Calculations on ReSSe [#156] with rVV10 yield a lowest Γ-point phonon frequency excluding acoustic modes (imaginary reported as negative) of 14.95 1/cm.
Calculations on CrC2 [#191] with DFT-r2SCAN (remark: not the ground state) yield a lowest Γ-point phonon frequency excluding acoustic modes (imaginary reported as negative) of -566.1 1/cm.